Simulation summary

Crystal  Space group  Case  Functional  Remark  Isotropic ⁷⁵As hyperfine coupling a [MHz]  Axial ⁷⁵As hyperfine coupling b (A∥ = a + 2b) [MHz]
GaAs  -  O–Sn complex (O_As–Sn_Ga), charge +1, spin 1/2, about C3v symmetry, nucleus: As with 4 Ga at 2.44 to 2.46 Å, 4.81 Å from the atom with the most spin, mean of 3 alike  HSE06  this charge is never the stable one; the isotropic part lacks core polarization; in a test radical the isotropic part was over 25% off the all-electron value  -3.37  0.89
rutile GeO2  P42/mnm  As–H complex (As_Ge–H_i), charge +1, spin 1/2, about C1 symmetry, nucleus: As with 6 O at 1.80 to 2.21 Å, part of the defect and with the most spin  r2SCAN on HSE06 geometries  this charge is never the stable one; the isotropic part lacks core polarization; in a test radical the isotropic part was over 25% off the all-electron value  7024  34.8